First-principles data

hydroxylated wurtzite ZnO(10-10) with 3.0 on-top OH, 3.0 μ-OH and 3.0 H<sub>2</sub>O per square nanometre, C atom (in C3H9Si; bonded to 3 H and Si; one of 3 alike) of reacted SiMe3Cl (split into C3H10OSi (with OH from the slab, with no bond to the surface) and Cl (on Zn)), coverage 0.75 × 10¹⁴ cm⁻²; r2SCAN ΔSCF on r2SCAN+rVV10 geometries (remark: its lab check passed, but had no case like this; other products may be lower); core-level C 1s binding energy (from the vacuum level of the adsorbate-free surface, calibrated to one measured line) 288.86 eV
aminated m-HfO<sub>2</sub>(001) surface with bridging NH<sub>2</sub> and bridging OH coverages of 3.8 and 3.8 nm⁻², respectively, C atom (in C5HF6O2; bonded to 3 F and C; one of 2 alike) of reacted hexafluoroacetylacetone (enol) (split into C5HF6O2 (on Hf) and H (on O)), coverage 0.95 × 10¹⁴ cm⁻²; r2SCAN ΔSCF on r2SCAN+rVV10 geometries (remark: its lab check passed, but had no case like this; the surface is metastable, as it has a lower form; other products may be lower; less sure, as electrons probably drifted into a level that the hole pulls down); core-level C 1s binding energy (from the vacuum level of the adsorbate-free surface, calibrated to one measured line) 296.79 eV
bare, unpassivated amorphous Al<sub>2</sub>O<sub>3</sub>, C atom (in CH3; bonded to 3 H, and to Al of the surface) of reacted InMe3 (split into C2H6In (on O) and CH3 (on Al)), coverage 0.90 × 10¹⁴ cm⁻²; PBEsol ΔSCF on r2SCAN+rVV10 geometries (remark: its lab check passed, but had no case like this; one small patch, and a learned potential made the glass; other products may be lower); core-level C 1s binding energy (from the vacuum level of the adsorbate-free surface, calibrated to one measured line) 289.07 eV
chlorinated rutile TiO2(110), with 2.6 terminal Cl and 2.6 bridging Cl per nm², C atom (bonded to 2 H, C and S) of intact adsorbed EtSH, coverage 0.87 × 10¹⁴ cm⁻²; HSE06 ΔSCF on r2SCAN+rVV10 geometries (remark: its lab check passed, but had no case like this); core-level C 1s binding energy (from the vacuum level of the adsorbate-free surface, calibrated to one measured line) 291.31 eV